First-principles data

With LDA, we obtain for B2 GaRh an elastic constant C44 of 83.83 GPa, a polycrystalline Poisson's ratio ν (Hill average) of 0.368, a vL (polycrystal) of 5.401 km/s, a polycrystalline shear wave velocity of 2.470 km/s and an elastic Debye temperature θD of 351.1 K.

With PET-OMat-S (machine-learned potential), we obtain for Co7Fe2Mn5 (P4/mmm) an elastic constant C44 of 116.8 GPa, a polycrystalline Poisson's ratio ν (Hill average) of 0.263, a vL (polycrystal) of 5.921 km/s, a polycrystalline shear wave velocity of 3.360 km/s and an elastic Debye temperature θD of 491.1 K.

Calculations on GaHfSc (P4/nmm) with PET-MAD-S 1.6 (machine-learned potential) yield an elastic constant C44 of 20.13 GPa, a polycrystalline Poisson's ratio ν (Hill average) of 0.323, a vL (polycrystal) of 3.895 km/s, a polycrystalline shear wave velocity of 1.992 km/s and an elastic Debye temperature θD of 240.2 K.

Calculations on K2GeI6 (I4/m) with r2SCAN (remark: doubtful: the cell is unstable against strain in DFT) yield an elastic constant C44 of 4.67 GPa, a polycrystalline Poisson's ratio ν (Hill average) of 0.354, a vL (polycrystal) of 2.092 km/s, a polycrystalline shear wave velocity of 0.994 km/s and an elastic Debye temperature θD of 97.60 K.

Calculations on tricalcium aluminate (Ca3Al2O6) (I4/mmm) with MACE-MPA-0+D3(BJ) (machine-learned potential) yield an elastic constant C44 of 81.56 GPa and a polycrystalline Poisson's ratio ν (Hill average) of 0.260.

Calculations on magnesium boron nitride (Mg3BN3) (P4/mmm) with PET-OMat-S (machine-learned potential) yield an elastic constant C44 of 33.74 GPa, a polycrystalline Poisson's ratio ν (Hill average) of 0.291, a vL (polycrystal) of 8.173 km/s, a polycrystalline shear wave velocity of 4.433 km/s and an elastic Debye temperature θD of 664.0 K.

Calculations on WSi3C4 (R3m) with SevenNet-l3i5 (machine-learned potential) yield an elastic constant C44 of 63.65 GPa, a polycrystalline Poisson's ratio ν (Hill average) of 0.318, a vL (polycrystal) of 7.642 km/s, a polycrystalline shear wave velocity of 3.947 km/s and an elastic Debye temperature θD of 588.7 K.

Calculations on W3V5 (P4/mmm) with SevenNet-l3i5 (machine-learned potential) yield an elastic constant C44 of 31.08 GPa, a polycrystalline Poisson's ratio ν (Hill average) of 0.422, a vL (polycrystal) of 4.963 km/s, a polycrystalline shear wave velocity of 1.823 km/s and an elastic Debye temperature θD of 253.8 K.